{"formula": "Co6Zn3Al2Ga", "sg": "Cmmm", "xc": "GAM", "density of states within about 0.4 eV of the Fermi energy [states/eV per atom]": 1.012}
{"formula": "Ni3CoHf4Si4", "sg": "Pmm2", "xc": "vdW-DF2", "density of states within about 0.4 eV of the Fermi energy [states/eV per atom]": 0.522}
{"formula": "PdYMg", "sg": "Pnma", "xc": "SCAN", "density of states within about 0.4 eV of the Fermi energy [states/eV per atom]": 0.586}
{"formula": "PdNiY2As2", "sg": "Pmc2_1", "case": "+1.6% uniaxial strain along [010], other dimensions held", "xc": "PBEsol", "density of states within about 0.4 eV of the Fermi energy [states/eV per atom]": 0.377, "strain-induced change in total energy [meV/atom]": 2.658, "applied uniaxial stress (σ > 0 for tension) [GPa]": 3.166}
{"formula": "Cr3Te4", "sg": "R-3", "case": "on the lattice of Mo3Te4", "xc": "PBEsol", "density of states within about 0.4 eV of the Fermi energy [states/eV per atom]": 0.684, "Hill shear modulus [GPa]": 13.31, "aggregate Young's modulus Y (VRH) [GPa]": 32.05, "elastic tensor component C11 [GPa]": 40.11, "elastic tensor component C12 [GPa]": 8.04, "elastic tensor component C13 [GPa]": 9.32}
{"formula": "ordered Hf0.5Zr0.5N", "sg": "C2/m", "xc": "r2SCAN", "density of states within about 0.4 eV of the Fermi energy [states/eV per atom]": 0.303}
{"formula": "PdNiTa", "sg": "Pmmn", "xc": "WC", "density of states within about 0.4 eV of the Fermi energy [states/eV per atom]": 0.536}
{"formula": "Ir3Ge7-type Mo3Sb7", "xc": "PBEsol", "density of states within about 0.4 eV of the Fermi energy [states/eV per atom]": 0.838}
{"formula": "WCoGe", "sg": "Pnma", "case": "on the lattice of TiCoGe", "xc": "PBEsol", "density of states within about 0.4 eV of the Fermi energy [states/eV per atom]": 0.765}
{"formula": "Pt3Fe8Mn", "sg": "P2/m", "xc": "PBEsol", "remark": "not the ground state", "density of states within about 0.4 eV of the Fermi energy [states/eV per atom]": 1.271, "electron spin polarization in an energy window around EF [%]": -15.74, "largest on-site spin moment [μ_B]": 2.753, "Poisson's ratio (Hill)": 0.356, "vL (polycrystal) [km/s]": 4.296, "shear sound speed (polycrystalline) [km/s]": 2.030}
{"formula": "NbTa2C3", "sg": "I4/mmm", "xc": "AM05", "density of states within about 0.4 eV of the Fermi energy [states/eV per atom]": 0.303}
{"formula": "Cu7ScO12", "sg": "Im-3", "case": "+1.5% biaxial strain in the (110) plane", "xc": "optPBE-vdW", "density of states within about 0.4 eV of the Fermi energy [states/eV per atom]": 0.430}
{"formula": "Pt3Ti2CuAl6", "sg": "Cmmm", "xc": "AM05", "density of states within about 0.4 eV of the Fermi energy [states/eV per atom]": 0.496}
{"formula": "Hf9Ni11", "sg": "I4/m", "case": "at 4 GPa", "xc": "HSE12s", "density of states within about 0.4 eV of the Fermi energy [states/eV per atom]": 0.455}
{"formula": "NbMoTe4", "sg": "P-3m1", "case": "-1% biaxial strain in the (0001) plane", "xc": "r2SCAN+rVV10", "density of states within about 0.4 eV of the Fermi energy [states/eV per atom]": 0.456, "strain-induced change in total energy [meV/atom]": 2.567, "mean in-plane stress σ∥ (positive = tensile) [GPa]": -1.455}
{"formula": "W8Ta2Nb", "sg": "C2/m", "xc": "SOGGA11", "density of states within about 0.4 eV of the Fermi energy [states/eV per atom]": 0.433}
{"formula": "Cu3ZnMg2Sr2Si4", "sg": "Cm", "xc": "WC", "density of states within about 0.4 eV of the Fermi energy [states/eV per atom]": 0.382}
{"formula": "4Hb-TaS2", "sg": "P6_3/mmc", "case": "+1.5% uniaxial strain along [1-100]", "xc": "rMGGAC", "density of states within about 0.4 eV of the Fermi energy [states/eV per atom]": 0.513}
{"formula": "RuSr2BaSb2O6", "sg": "P3m1", "case": "+3% biaxial strain in the (0001) plane", "xc": "r2SCAN", "density of states within about 0.4 eV of the Fermi energy [states/eV per atom]": 0.314, "strain-induced change in total energy [meV/atom]": 16.61, "mean in-plane stress σ∥ (positive = tensile) [GPa]": 5.385}
{"formula": "SnAlRu3Y", "sg": "P6_3/mmc", "case": "+3.6% biaxial strain in the (0001) plane, other dimensions held", "xc": "HSE06", "density of states within about 0.4 eV of the Fermi energy [states/eV per atom]": 0.660}
{"formula": "Pd9MnV2", "sg": "P4/mmm", "xc": "HSE06", "density of states within about 0.4 eV of the Fermi energy [states/eV per atom]": 0.581, "electron spin polarization in an energy window around EF [%]": 2.41, "largest on-site spin moment [μ_B]": 4.537}
{"formula": "Sn5Zn2Hf4", "sg": "P2/m", "xc": "r2SCAN+SOC", "density of states within about 0.4 eV of the Fermi energy [states/eV per atom]": 0.521}
{"formula": "IrGa2O6", "sg": "Pnnm", "case": "+2% uniaxial strain along [100]", "xc": "MS0", "density of states within about 0.4 eV of the Fermi energy [states/eV per atom]": 0.466}
{"formula": "AlPt2", "sg": "Pnma", "case": "-2.4% biaxial strain in the (010) plane", "xc": "PBEsol", "density of states within about 0.4 eV of the Fermi energy [states/eV per atom]": 0.373, "strain-induced change in total energy [meV/atom]": 16.60, "mean in-plane stress σ∥ (positive = tensile) [GPa]": -8.094}
{"formula": "Pd9ScMg2", "sg": "R-3m", "case": "at 8 GPa", "xc": "PBEsol", "density of states within about 0.4 eV of the Fermi energy [states/eV per atom]": 0.624}
{"formula": "Al4AuCuZr6", "sg": "I4/mmm", "xc": "r2SCAN+rVV10", "density of states within about 0.4 eV of the Fermi energy [states/eV per atom]": 0.669}
{"formula": "Ge5SnSe4Te2", "sg": "Pmm2", "xc": "MS-B86bl", "density of states within about 0.4 eV of the Fermi energy [states/eV per atom]": 0.313}
{"formula": "Ta3As2", "sg": "P4/m", "xc": "optB88-vdW+SOC", "density of states within about 0.4 eV of the Fermi energy [states/eV per atom]": 0.519}
{"formula": "Sn2GeC5", "sg": "Imm2", "xc": "r2SCAN", "density of states within about 0.4 eV of the Fermi energy [states/eV per atom]": 0.247}
{"formula": "AlNiCeSi3", "sg": "Cmcm", "xc": "LDA", "density of states within about 0.4 eV of the Fermi energy [states/eV per atom]": 0.886}
{"formula": "VWMo2Se5Te3", "sg": "Pm", "case": "at 6 GPa", "xc": "mBEEF", "remark": "doubtful: the average over energy may be far from the value at the Fermi level itself, and can even change the other way", "density of states within about 0.4 eV of the Fermi energy [states/eV per atom]": 0.340}
{"formula": "IrHfSb", "sg": "P4/nmm", "xc": "LDA", "remark": "doubtful", "density of states within about 0.4 eV of the Fermi energy [states/eV per atom]": 0.365}